According to GGA-PBEsol, Co4P4SeS3 in R3 (+2.4% biaxial strain in the (10-10) plane) has a min. optical phonon freq. at Γ (imag. as negative) of 174.8 cm⁻¹.
According to r²SCAN, CdPb2SnTe4 in P2/m has a ΔE_f of -0.41 eV/atom.
At the PET-OMat-S (machine-learned potential) level, hexagonal CuRbTe in P-6m2, no. 187 shows a bulk modulus of 26 GPa.
According to DD-r²SCANH, hexagonal FSeY in P63mc, no. 186 has a calculated minimum vertical band gap of 4.484 eV.
According to r²SCAN, CdCN2 in R-3m has an ε(0) of 11.1.
According to DFT-LDA, In2Ga4NP4As in P1 (remark: doubtful: the gap is so narrow that the bands may be crossed or inverted) has a calculated minimum vertical band gap of 0.110 eV.
According to HSE, orthorhombic AgCaLaSeTe2 in Cmcm, no. 63 has a crystallographic density D_x of 5.824 g/cm³, a mean nearest-neighbour distance of 2.857 Å, a lattice constant a of 4.401 Å, a lattice constant b of 14.35 Å, a cell length c of 11.21 Å and an average of the 9 shortest interatomic distances from the Ca site of 3.430 Å.
According to vdW-DF3-opt1, tetragonal HfNbTiZn in P4mm, no. 99 has a density of states N(E) averaged over approximately E_F ± 0.2 eV of 1.119 states/eV per atom and an average electron speed at the Fermi level of 3.214 10⁵ m/s.
At the HSE level, Ca2Se3 in I41md shows a ΔE_f of -1.58 eV/atom.
According to GGA-PBEsol, tetragonal KNi2Se2 in I4/mmm, no. 139 has a c-axis resistivity–mean free path product of 28.76 10⁻¹⁶ Ω m².
According to SevenNet-0 (machine-learned potential), tetragonal AsLa2S in P4/mmm, no. 123 has an elastic stiffness constant C44 of 17.13 GPa, a Poisson's ratio (Voigt–Reuss–Hill average) of 0.333, a polycrystalline longitudinal sound velocity of 4.359 km s⁻¹, a polycrystalline transverse sound velocity of 2.183 km s⁻¹ and a θ_D from the mean sound velocity of 241.9 K.
According to AM05, rhombohedral OSc3 in R-3c, no. 167 has a density of states N(E) averaged over approximately E_F ± 0.2 eV of 1.136 states/eV per atom.